DFT results

According to DFT-PBEsol, ZrPt4Hg3Au (Fmm2, #42) has a ΔEf of -0.1 eV/atom.

According to MACE-MPA-0 (machine-learned potential), TiVMoCo (F-43m, #216) has a ΔEf of -0.2 eV/atom.

At the DFT-HSE06 level, Rb3Li3Zn2CdS6 (F222) shows a ΔEf of -1.2 eV/atom.

At the DFT-PBEsol level, GdY3C8 (Immm, #71) shows a ΔEf of -0.2 eV/atom.

According to mBEEF, Ca2LaIr (Pnma, #62) (remark: doubtful: it includes the strain energy of another functional's geometry) has a ΔEf of -0.4 eV/atom.

According to r²SCAN+D3(BJ)+SOC, Mg2CdHgTe4 (P3m1, #156) (remark: doubtful: it includes the strain energy of another functional's geometry) has a ΔEf of -0.7 eV/atom.

At the DFT-HSE06 level, Mg4Cu5Zn (P4/mmm) (remark: doubtful: it includes the strain energy of another functional's geometry) shows a ΔEf of -0.1 eV/atom.

At the DFT-PBEsol level, Co5Ag3 (Imm2, #44) shows a ΔEf of 0.4 eV/atom.

According to DFT (LDA), ordered Sr0.5Ca0.5Si2 (I-4m2, #119) (remark: doubtful: it includes the strain energy of another functional's geometry) has a ΔEf of -0.5 eV/atom.

According to DFT-HSE06, NaLi3Ca4Tl4Sn4 (P-43m, #215) has a ΔEf of -0.4 eV/atom.

At the optB86b-vdW level, Pt3PdCoNiSi6 (Pm, #6) (remark: doubtful: it includes the strain energy of another functional's geometry) shows a ΔEf of -0.5 eV/atom.

At the r²SCAN+rVV10 level, SnPtO4 (C2/m, #12) (remark: doubtful: it includes the strain energy of another functional's geometry) shows a ΔEf of -1.2 eV/atom.

According to PET-OMat-S (machine-learned potential), Nb3W6TaMo2 (Immm, #71) has a ΔEf of -0.1 eV/atom.

According to r²SCAN+rVV10, MnRhCl6 (C2, #5) has a ΔEf of -1.1 eV/atom.

According to SOGGA, Pd3Se2 (Cmcm, #63) (remark: doubtful: it includes the strain energy of another functional's geometry) has a ΔEf of -0.3 eV/atom.

According to MACE-MPA-0 (machine-learned potential), Y2Rh2Zn (Immm, #71) has a ΔEf of -0.8 eV/atom.

At the PET-OMat-S (machine-learned potential) level, TiWCoPtSi4 (Cm, #8) shows a ΔEf of -0.4 eV/atom.

At the DFT-PBEsol level, K2O6ICl (Pm, #6) (remark: doubtful) shows a ΔEf of -1.0 eV/atom.

According to optB88-vdW, Ni4Au3In3 (P2/m, #10) (remark: doubtful: it includes the strain energy of another functional's geometry) has a ΔEf of -0.1 eV/atom.

At the DFT-r2SCAN level, Be2Ge2PSbAs2 (C2, #5) shows a ΔEf of -0.2 eV/atom.

At the DFT (LDA) level, WMo2Ge6 (Immm, #71) (remark: doubtful: it includes the strain energy of another functional's geometry) shows a ΔEf of -0.2 eV/atom.

According to r²SCAN+D3(BJ)-ATM, Ag4ZnIn2 (C2/m) has a ΔEf of 0.0 eV/atom.

According to DFT-PBEsol, BaYAgTe3 (Cmcm, #63) has a ΔEf of -1.3 eV/atom.

At the DFT (LDA) level, chalcopyrite ZnSiAs2 (I-42d) shows a ΔEf of -0.2 eV/atom. Experiment gives it a formation enthalpy of -92.9 kJ/mol, or -0.241 eV/atom.